## methylated silica glass (SiCOH) with three Si atoms per methyl group (simulation cell Si30C10O55H30), one triplet O2 molecule, bottleneck geometry for a single cell: centre to nearest atom of the empty glass 1.83 Å, shortest guest–glass separation O···H 2.46 Å
r2SCAN on r2SCAN+rVV10 geometries results
remark: not checked against measurements; the glass is a bond-switching model; the search can miss sites where the gas takes an electron or reacts
permeation activation energy EP (maximum along the most favorable pathway through the glass, measured from the free gas): 0.11 eV
ETS − E_min for diffusion (TS: highest point of the easiest path through the glass, min: lowest-energy site): 0.18 eV

## AlCl/Cu(111)
detailed balance with unit sticking on rev-vdW-DF2 results
remark: this method missed its lab check on binding energies
log10(k_des/s⁻¹) at 200 °C: -6.5
log10(k_des/s⁻¹) at 300 °C: -2.7
log10(k_des/s⁻¹) at 400 °C: 0.0

## Cu2O(100) with a bridging OH density of 5.6 nm⁻², as a model of the native oxide on Cu, reaction O-[C6H11]* + HfCl4 → O-HfCl3* + [C6H11]Cl at a full inhibitor layer of 3-hexyne (bound by hexyne + H* → C6H11*; 2.8 per nm²), less one molecule per cell,, supercell area 1.43 nm², p_gas = 10 Pa
transition-state theory on rev-vdW-DF2//r2SCAN+rVV10 results
remark: not checked against measurements; a higher saddle may lie on the way; a surface atom is drawn up, over an unknown barrier; an unconfirmed saddle; other bonds change too; with estimated vibrations
log10 of the site-normalized net reaction rate in s⁻¹ at 150 °C, with competing channels neglected: -27.4
log10 of the site-normalized net reaction rate in s⁻¹ at 250 °C, with competing channels neglected: -22.2
log10 of the site-normalized net reaction rate in s⁻¹ at 350 °C, with competing channels neglected: -18.6

## thermal ALD of IrSi on Si-terminated IrSi(011) (axes b < a < c) from Ir(CH2CHCH2)3, then SiCl4, then H2, doses: 10 Pa for 2 s then 100 Pa for 10 s then 100 Pa for 10 s, with 5 s purges
a mean-field microkinetic model on RPBE//rev-vdW-DF2 (worse than guessing on published processes) results
remark: this model missed its lab check; growth from the precursor alone may be false; the model has no sink for the precursor's carbon, so any that stays limits growth; no growth of IrSi; that may be false, as this functional puts deposition too far uphill
net Ir gain per ALD cycle at a substrate temperature of 100 °C: 0.00 atoms/nm²
net Si gain per ALD cycle at a substrate temperature of 100 °C: 0.00 atoms/nm²
net Ir gain per ALD cycle at a substrate temperature of 200 °C: 0.00 atoms/nm²
net Si gain per ALD cycle at a substrate temperature of 200 °C: 0.00 atoms/nm²
net Ir gain per ALD cycle at a substrate temperature of 300 °C: 0.00 atoms/nm²
net Si gain per ALD cycle at a substrate temperature of 300 °C: 0.00 atoms/nm²